DFT results

Within transition-state theory on rev-vdW-DF2//r²SCAN+rVV10 (no better than guessing on published processes), the initial uptake of MoCl5 after the inhibitor 3-hexyne (100 Pa; a full layer wherever it stays) on clean Cu(111) compared with amorphous SiO2 with an OH density of 4.1 nm⁻² (precursor at 10 Pa) (remark: this method missed its lab check on sticking probabilities; first steps on ideal surfaces, not a film's selectivity; one patch of a glass that a learned potential made; the limits are for a further step that takes 1 s or no time; the slab has a lower form; this approach missed its lab check on selectivity; uptake on Cu(111) is rough; uptake on SiO2 may be too low) is found to have a lower limit of log10 r_uptake(Cu(111)) − log10 r_uptake(SiO2) at 250 °C of 0.1 and an upper bound for the uptake rate on Cu(111) relative to that on SiO2, as log10, at 250 °C of 2.0.